Within a calculation of the electrons' pair interaction (RPA screening on LDA's bands, with Morel-Anderson retardation), BeScSi (P-6m2, hexagonal) is found to have a Coulomb pseudopotential μ* for a phonon energy of 25 meV of 0.10.
Ni2TiSc (P4/mmm, tetragonal) was studied in a calculation of the electrons' pair interaction (RPA screening on LDA's bands, with Morel-Anderson retardation), where its Coulomb pseudopotential μ* for a phonon energy of 25 meV equals 0.13.
Mo2TiC2 (R-3m, rhombohedral) was studied in a calculation of the electrons' pair interaction (RPA screening on LDA's bands, with Morel-Anderson retardation), where its Coulomb pseudopotential μ* for a phonon energy of 25 meV equals 0.11.
Within a calculation of the electrons' pair interaction (RPA screening on LDA's bands, with Morel-Anderson retardation), Zr2H3S2 (R3m) is found to have a Coulomb pseudopotential μ* for a phonon energy of 25 meV of 0.20.